a-InGaZnO4 cooled at a rate of 3 × 10¹² K/s, Ga atom (bonded to 4 O; 3.44 Å from the defect) at an O vacancy (charge 0; the missing O was bonded to 2 In and 1 Ga; nearest metals Ga at 1.5 Å, In at 1.8 Å, In at 2.4 Å, Zn at 3.2 Å and Zn at 3.2 Å) by LAK on r2SCAN geometries (remark: such values missed their lab check; a learned potential made the glass; the sign means little, as η is near 1) → ⁷¹Ga C_Q 15.3 MHz